Calculated properties

Crystal, Case, Functional, Remark, net Cu atom uptake per ALD cycle at 100 °C [atoms/nm²], net Cu atom uptake per ALD cycle at 200 °C [atoms/nm²], net Cu atom uptake per ALD cycle at 300 °C [atoms/nm²], net Cu atom uptake per ALD cycle at 400 °C [atoms/nm²]
"AB-type Cu-on-Cu(111) thermal ALD (A = Cu(acac)2, B = HCOOH)", "doses: 10 Pa for 2 s then 100 Pa for 10 s, with 5 s purges, acac: acetylacetonate", a mean-field microkinetic model on optB88-vdW//rev-vdW-DF2 (worse than guessing on published processes), "this model missed its lab check; the precursor already loosens a ligand as it lands; the model has no sink for the precursor's carbon, so any that stays limits growth; self-limited growth", 1.6, 1.9, 5.6, 8.0